Simulation summary

With Boltzmann equation in r2SCAN+rVV10, we obtain for monoclinic TlIn₅S₇ (space group P2₁/m, monoclinic) a share of the lattice thermal conductivity that is tunnelling between modes at 300 K by the Boltzmann equation in r2SCAN of 28.59 %, a ratio of the best direction's lattice thermal conductivity to the worst's at 300 K by the Boltzmann equation in r2SCAN of 2.44, a lattice thermal conductivity in its worst direction at 300 K by the Boltzmann equation in r2SCAN of 0.58 W/(m K), a mean width of the phonons, as a share of their frequency, at 300 K by the Boltzmann equation in r2SCAN of 4.34 % and a mean lattice thermal conductivity at 300 K by the Boltzmann equation in r2SCAN of 0.90 W/(m K).